DFT results

LAK ΔSCF on r2SCAN geometries predicts that an added Y atom (bonded to 7 O at 2.20 to 2.71 Å; 3.6 Å into the amorphous Al2O3 from the electrode's outer plane) at Y on Al's site (3.6 Å into the amorphous Al2O3 from the electrode's outer plane) in a stack of TiN(001)–amorphous Al₂O₃–TiN(001) junction with O added at an areal density of 5.2 nm⁻² (remark: atoms' shifts narrowly missed their lab check; one small model of the interface; the stack has a lower, rebuilt form; includes a wider rearrangement of the stack; atoms move off their sites; the oxide's binding energies are probably too high) has a shift in Y 3d core-electron binding energy (CEBE) on going from YF₃ gas (vacuum-level zero) to the solid (Fermi-level zero) of -7.63 eV.